cubic GaAs, vacancy–Zn complex (V_As–Zn_Ga), charge +1, spin 1/2, about Cs symmetry, nucleus: As with 4 Ga at 2.45 to 2.47 Å, 2.45 Å from the atom with the most spin by PBEsol on HSE06 geometries (remark: this charge is never the stable one; the isotropic part lacks core polarization; in a test radical the isotropic part was over 25% off the all-electron value) -> ⁷⁵As isotropic hyperfine coupling constant a_iso 23.8 MHz, axial component T of the As-75 hyperfine tensor (A∥ = a_iso + 2T) 13.2 MHz